Calculated properties

Crystal & Symmetry & System & Method & Remark & Result \\
\hline
cuprite (cuprous oxide) & - & interstitial Ni, in the lowest form on its migration path & DD-r²SCAN & a rival form or path lies close; not checked against measurements & lowest principal value of the force dipole tensor at defect charge q = 0 (positive when it dilates the crystal) 0.3 eV; middle principal value of the elastic dipole tensor P$_{ij}$ at q = 0 (positive = expands the crystal) 2.6 eV; highest principal component of the elastic dipole tensor, P$_{max}$ (charge state 0, positive for expansion of the host) 6.3 eV \\
indium phosphide (InP) & - & substitutional Na on the In site, net spin 1 μB at charge -1 and 0 μB at charge -2 & r²SCAN + one-dimensional multiphonon theory with HSE06 coupling & from an extrapolated curve; such values missed their lab check badly, and real capture can be far faster & electron capture cross section by direct multiphonon emission at 300 K for the defect in charge state -1 8.7e-20 cm² \\
amorphous oxide of In and Ga in the atomic ratio 2:1 & - & Ga atom (bonded to 4 O; 3.73 Å from the defect) at an O vacancy (charge 0; the missing O was bonded to 4 In; nearest metals In at 1.8 Å, In at 2.1 Å, In at 2.3 Å, In at 2.7 Å and Ga at 3.7 Å) & r²SCAN & not checked against measurements; a learned potential made the glass; with the core hole its sign may differ & initial-state Ga 1s binding energy relative to the average for gallium in the defect-free film -0.35 eV; Ga 1s binding energy shift in the initial-state approximation, relative to the same atom without the defect 0.04 eV \\
amorphous SiO$_{2}$ with a surface OH density of 4.1 nm⁻² & - & reaction (O)2ZrCl2* + H2O → (O)2ZrCl(OH)* + HCl (co-reactant's ligand exchange; following O-H* + ZrCl4 → O-ZrCl3* + HCl and then O-H* + O-ZrCl3* → (O)2ZrCl2* + HCl; the grafted Zr is bonded to two O and one OH of the surface), 1.45 nm² cell & r²SCAN+rVV10 & one patch of a glass that a learned potential made & d_Zr–O (newly formed bond, final state) 1.94 Å; d_H–O (newly formed bond, final state) 0.97 Å \\
monoclinic ZrO2 & P21/c & Al on Zr's site next to Y on Zr's site, charge -1, spin 1/2, about C1 symmetry, nucleus: Zr with 7 O at 2.03 to 2.35 Å, 2.17 Å from the atom with the most spin & HSE & this charge is never the stable one; the isotropic part is numerically unsure by about 3 MHz; the isotropic part lacks core polarization & A(⁹¹Zr) principal value (smallest in magnitude) 11.9 MHz; zirconium-91 principal hyperfine coupling (intermediate in magnitude) 14.1 MHz; A(⁹¹Zr) principal value (largest in magnitude) 14.8 MHz \\
amorphous In-Zn oxide (In:Zn = 1:1) & - & Zn atom (bonded to 4 O at 1.96 to 2.08 Å), defect-free, quenched sample 5 & HSE06 on r²SCAN geometries & such values missed their lab check; a learned potential made the glass & ⁶⁷Zn quadrupole coupling constant (C_Q) -16.2 MHz \\
gaseous Co(C12H28NSi2)2 (C12H28NSi2 has SMILES CC(C)(C)C(=C[Si](C)(C)C)[N-][Si](C)(C)C) & - & from the crystal with space group C2/c, 2 formula units per primitive cell & rev-vdW-DF2 & - & μ 0.01 D; mean Co–N bond distance 1.862 Å; mean Co–C bond distance 2.050 Å \\
step Ir(acac)3* → Ir(acac)2* + acac* on the (111) face of iridium precovered by 3.7 CO adsorbates per nm² & - & 1.61 nm² cell, acac: acetylacetonate & harmonic transition-state theory on r²SCAN+rVV10//rev-vdW-DF2 & the same calculation in rev-vdW-DF2 missed its lab check on clean surfaces' barriers; DFT didn't follow the whole path; may be too fast, as any rise to the separated fragments isn't counted & log10 k$_{fwd}$ (s⁻¹) at 200 °C -2.3; log10 k$_{fwd}$ (s⁻¹) at 300 °C 0.5; log10 k$_{fwd}$ (s⁻¹) at 400 °C 2.4 \\
monoclinic hafnium oxide & - & complex of substitutional W on the Hf site and substitutional Si on the Hf site, charge -2, spin 1, about C1 symmetry, nucleus: O with 1 Si at 1.67 Å and 2 Hf at 2.11 to 2.19 Å, 4.43 Å from the atom with the most spin & HSE & may be spin-contaminated & p-orbital spin population in the atom's PAW sphere -0.036 electrons \\
β-Ga2O3 & C2/m & Ti on Ga's site, on the Ga site with 6 O neighbours at a mean 2.00 Å, net spin 0 μB at charge +1 and 1 μB at charge 0 & HSE & the host also self-traps holes; such values missed their lab check & full width at half maximum of the emission band at 0 K for hole capture at charge 0 0.58 eV \\
clean Mo(110) surface & - & band of the symmetric stretch of H bonded to Mo and Si (mixed with the antisymmetric stretch of H bonded to Mo and Si; 2 modes per cell) at the reacting site before the step SiH2Cl* → SiH2* + Cl* (earlier: SiH2Cl2 dissociates at its bond to Cl), 1.1 nm² cell & rev-vdW-DF2 & not checked against measurements & I$_{IR}$ per cell (E ⊥ surface) 34 km/mol \\
protolytic cleavage of a ligand from RhCl3 by CH3C(O)OH yielding Rh(CH3C(O)O)Cl2 and HCl in the gas phase & - & - & ωB97M-V//ωB97X-D3(BJ) & this method missed its lab check on transition metals' reaction enthalpies; a ground state's spin is unsure & molar reaction enthalpy Δ$_{r}$H at T = 298 K -26.5 kJ mol⁻¹; ΔG$_{rxn}$ (100 °C, 1 bar) -20.4 kJ mol⁻¹; ΔG$_{rxn}$ (200 °C, 1 bar) -18.7 kJ mol⁻¹; ΔG$_{rxn}$ (300 °C, 1 bar) -17.2 kJ mol⁻¹; ΔG$_{rxn}$ (400 °C, 1 bar) -15.8 kJ mol⁻¹ \\
near-interface Si dangling bond (back bonds to two Si, one O) with H added, Al$_{2}$O$_{3}$/SiO$_{2}$ on Si(001) & - & 0.6 Å into the Si from interface 1, the upper (001) face of Si against SiO2 & r²SCAN & one site in one model; a lower structure may be missing; the same calculation in HSE06 missed its lab check & energy released on trapping interstitial hydrogen from 6.5 Å inside the silicon (positive if bound, Fermi energy at the silicon valence band top) 2.36 eV; energy gained on trapping H from an interstitial site 6.5 Å deep in the Si with E$_{F}$ at Si midgap 2.74 eV; H binding energy referenced to an interstitial site 6.5 Å inside the Si (Fermi energy at the CBM of Si, positive if favorable) 2.67 eV \\
adsorbate-free (0001) surface of the α polymorph of Al$_{2}$O$_{3}$ & - & band of the antisymmetric Al-O stretch of O bonded to three Al and Hf (mixed with the Al-O stretch of O bonded to three Al and Hf; Hf-O stretch of O bonded to three Al and Hf; the lower in wavenumber of 2 such; one mode per cell) at the reacting site before the step HfCl3* → HfCl2* + Cl* (earlier: HfCl4 dissociates at its bond to Cl), 1.4 nm² cell & r²SCAN+rVV10 & such values missed their lab check in r2SCAN+rVV10; other bonds also changed, which the equation doesn't show & harmonic frequency 761 cm⁻¹ \\
an In vacancy near the interface of Al2O3 on As-terminated In0.5Ga0.5As(001) & - & 8.4 Å into the In0.5Ga0.5As from interface 2, the lower As-terminated (001) face of In0.5Ga0.5As against Al2O3, at a site bonded to 4 As & HISS & one site in one model; the defect moves or rebonds away from this site; not converged with the cell's size; a broken-symmetry spin state; the same calculation in HSE06 missed its lab check & effective correlation energy U (negative for negative-U behavior), charge state 0 -0.79 eV \\
GaAs(110), clean surface & - & gain peak (mostly the rock of CH3 bonded to N; the higher in wavenumber of 2 such) in the infrared difference spectrum (after less before, reacting groups only, field normal to the surface, 20 cm-1 line width) of the step SiMe3(NMe2) → SiMe3* + NMe2*, 1.4 nm² cell & r²SCAN+rVV10 & the product may have lower forms & harmonic frequency 1262 cm⁻¹ \\
amorphous InGaZnO$_{4}$ with 6.9 OH groups/nm² & - & adsorbed product of the step O-H* + O-Zr(NMe2)3* → (O)2Zr(NMe2)2* + HNMe2 (earlier: Zr(NMe2)4 binds at O-H and loses NMe2 as HNMe2), coverage 0.86 per nm² & r²SCAN on r²SCAN+rVV10 geometries & one small patch, and a learned potential made the glass; the surface is metastable, as it has a lower form; the product may have lower forms & vacuum level (VL) shift due to the adsorbate, referenced to the adsorbate-free surface -0.17 eV \\
titanium (Ti) & P6$_{3}$/mmc, hexagonal & unsupported nanowire of diameter 0.42 nm with its axis along [10$\bar{1}$0], made, 4 atoms per repeat & PBEsol on rescaled r²SCAN geometries & not checked against measurements & energy ΔE above the bulk crystalline phase (T = 0 K) 2.465 eV atom⁻¹; excess energy per unit nominal surface area at 0 K 2.43 J m⁻² \\
otherwise H-covered Si(001)-2×1 & - & band of the wag of NH2 bonded to Ge (mixed with the Ge-N stretch of NH2 bonded to Ge; one mode per cell) at the reacting site after the step NH3(g) → NH2* + H* (at the two atoms of one dimer (bare Ge and bare Ge)), 2.4 nm² cell & GGA-PBEsol & the product may have lower forms & harmonic frequency 506 cm⁻¹ \\
amorphous In-Ga-Zn-O (In:Ga:Zn = 2:1:3) & - & Zn atom (bonded to 5 O at 1.99 to 2.22 Å), defect-free, quenched sample 3 & HSE06 on r²SCAN geometries & such values missed their lab check; a learned potential made the glass & ⁶⁷Zn quadrupole coupling constant (C_Q) 10.2 MHz \\
a-WO$_{3}$ & - & one Ar atom, at one cell's bottleneck, centred 3.4 Å from the nearest atom of the undisturbed glass, closest contact Ar to O 3.40 Å & transition-state theory on r²SCAN+rVV10 & not checked against measurements; a learned potential made the glass; its cells are open ones, with large voids; may hold only below about 10^5 Pa; one of the path's saddles is unconfirmed, so the barrier may be too low; uncertain by an order of magnitude or more; a real film may be far more permeable & decimal logarithm of the permeability P (mol m⁻¹ s⁻¹ Pa⁻¹) of that simulation cell in the dilute-gas limit at 25 °C -11.0 \\
ordered In$_{0.25}$Al$_{0.75}$P & P$\bar{4}$3m, cubic & substitutional La on the Al site, an ordered alloy & r²SCAN with HSE06 band edges & less sure for a partly filled d or f shell; the host's gap may be too narrow & ε(+/0) − E$_{v}$ 0.22 eV; E$_{c}$ − ε(+/0) 2.18 eV \\
m-phase HfO$_{2}$(001) on an amorphous SiO$_{2}$ layer & - & Hf atom (bonded to 4 O at 1.94 to 2.23 Å and 1 Hf at 3.23 Å; 1.7 Å from the defect's centre; 1.0 Å into the monoclinic HfO2 from the interface) at an O vacancy (charge 0; 0.8 Å into the monoclinic HfO2 from the interface) in a stack & HSE06 ΔSCF & atoms' shifts narrowly missed their lab check; one small model of the interface; the frozen core made Hf's shifts 21% too large in test molecules & E$_{B}$(Hf 4f, with defect) − E$_{B}$(Hf 4f, same atom without defect) -0.59 eV \\
gaseous P(SiMe3)Cl2 & - & name: dichloro(trimethylsilyl)phosphine & binary-encounter-Bethe (BEB) theory on G0W0 levels//ωB97X-D3(BJ) & not checked against measurements & total electron ionization cross section at 70 eV 23.7 Å²; total electron ionization cross section at 100 eV 22.5 Å²; total electron ionization cross section at 200 eV 17.1 Å²; total electron ionization cross section at 500 eV 9.72 Å²; total electron ionization cross section at 1000 eV 5.80 Å² \\
hexagonal lanthanum oxide & - & complex of substitutional Y on the La site and substitutional Si on the La site, in its lowest form at each charge & DD-r²SCAN & not checked against measurements & V$_{rel}$ (q = +1, E$_{F}$ = VBM) -8.1 Å³; relaxation volume in charge state +1 with the Fermi level at the conduction band minimum -7.6 Å³; sensitivity of the defect formation energy to biaxial tensile strain in the (001) plane, charge state +1, electron chemical potential at the VBM 403 meV/%; strain derivative of the defect formation energy under uniaxial tension along [100], charge state +1, Fermi level at the VBM 78 meV/% \\
ZrN & Fm-3m & Os migration by the vacancy mechanism, on N's site, paired with a vacancy of N & r²SCAN & this method missed its lab check & activation energy for diffusion with a frozen-in vacancy concentration 3.19 eV \\
amorphous oxide of Ga and Zn in the atomic ratio 1:2 & - & H atom (neighbours Ga at 1.62 Å (which has 3 O), Zn at 1.97 Å (3 O); nearest O at 2.76 and 2.85 Å) at an O vacancy holding one H (charge 0; as H on metal; the missing O was bonded to 1 Ga and 3 Zn; nearest metals Ga at 2.0 Å, Zn at 2.0 Å, Zn at 2.3 Å, Zn at 2.4 Å and Ga at 3.6 Å) & HSE06 on r²SCAN geometries & not checked against measurements; a learned potential made the glass; this form is never the stable one in HSE06 & A$_{iso}$(¹H) 33 MHz; ¹H hyperfine interaction along the principal axis of weakest coupling 29.3 MHz; A$_{mid}$(¹H) (hyperfine principal value of intermediate magnitude) 30.5 MHz; largest-magnitude principal value of the ¹H hyperfine tensor 39.0 MHz \\
gas-phase reaction B(SiH3)3 → B(SiH3)2 + SiH3 & - & - & a collision-limit estimate on ωB97M(2)//PBE0-D3(BJ) & not checked against measurements & log₁₀ of the upper-bound high-pressure-limit rate coefficient in s⁻¹ at 200 °C -19.1; log₁₀ of the upper-bound high-pressure-limit rate coefficient in s⁻¹ at 300 °C -12.5; log₁₀ of the upper-bound high-pressure-limit rate coefficient in s⁻¹ at 400 °C -7.9 \\
ordered Hf$_{0.5}$Zr$_{0.5}$O$_{2}$ & Pc, monoclinic & substitutional Mn on the Hf site, polar orthorhombic phase, Hf and Zr in alternate (001) planes, charge +1, spin 2, about C1 symmetry, nucleus: Mn with 6 O at 1.87 to 1.99 Å, part of the defect and with the most spin & DD-PBE0 on HSE06 geometries & a state with opposed spins is lower; the ground state is unsure & Voronoi spin population of the atom 2.934 electrons \\
the aqueous cleavage of the B-O bond of B(OH)F-OSi(OH)3 (a cluster model of borosilicate glass) by water (helped by H3PO4) & - & 3 further explicit waters, etchant at 1 mol/L, a second alternative to the lowest path found, associative path & ωB97M-V/C-PCM//B3LYP-D4 & this method missed its lab check & overall free-energy barrier ΔG‡ (25 °C, largest climb from the reactants or any earlier minimum) 66.8 kJ mol⁻¹ \\
initially bare Au(100), after adsorbing 0.7 I per nm² & - & removal of one surface atom as AuI(g), 1.34 nm² cell & RPBE//r²SCAN+rVV10 & not checked against measurements; an upper bound & lowest removal energy found among the sites, with any ligands supplied by the surface 2.17 eV \\
the reaction cyclo[CCCHCHCHCH]* + O* → cyclo[CCCCHCHCH]* + OH* on Rh(100) & - & - & rev-vdW-DF2 & this method missed its lab check & ΔE‡ from the separately adsorbed reactants 1.21 eV \\